Calculated properties

Q: What does rev-vdW-DF2 give for SiH3SiH2SiH2 on the Ni-terminated (100) surface of δ-Ni2Si (axes b < a < c) bearing 2.9 CH2CHCH2 species per nm² (lateral cell area: 1.05 nm²) (remark: the layer rearranges into a higher form than its reference, and a lower one may exist; an adsorbate has partly split)?
A: The nearest surface Ni distance from adsorbate Si is 2.19 angstrom, the shortest Si(adsorbate)–Si(surface) bond length is 2.42 angstrom, the nearest surface Ni distance from adsorbate H is 1.55 angstrom, the max. Si-H bond length (adsorbate) is 1.77 angstrom and the longest silicon-silicon bond length in the adsorbate is 2.82 angstrom.